We ran HSE06 on a sheet of Sn2SeTe and found that its CBM depth below vacuum is 3.22 eV. When a sheet of SnS is calculated with PW91, the CBM depth below vacuum is 3.23 eV. We ran HSE06@PBE on a two-dimensional crystal of WS2 and found that its CBM depth below vacuum is 3.56 eV. We ran r2SCAN+SOC on a two-dimensional crystal of GeSb2Se2Te2 (uniaxial Δa/a_0 = -1.5%, with a the shortest lattice vector) (remark: doubtful) and found that its CBM depth below vacuum is 5.73 eV. When a two-dimensional crystal of GeSc2Te4 is calculated with PBEsol, the CBM depth below vacuum is 4.56 eV. We ran revPBE on a two-dimensional crystal of GaSe (biaxial in-plane strain ε = -1%) and found that its CBM depth below vacuum is 3.26 eV. When a sheet of In2TeSe is calculated with r2SCAN (remark: doubtful), the CBM depth below vacuum is 4.08 eV. We ran PBE on a two-dimensional crystal of BiSbSe3 and found that its CBM depth below vacuum is 4.90 eV.